First-principles data

Heusler Co2MnSb (Fm-3m) by DFT (r2SCAN) => density of states at the Fermi level with spin-orbit coupling 0.20 per eV per atom
TiTaP2 (P-3m1) by DFT (r2SCAN) => density of states at the Fermi level with spin-orbit coupling 0.68 per eV per atom, cohesive energy per atom with spin-orbit coupling (SOC) 5.80 eV atom⁻¹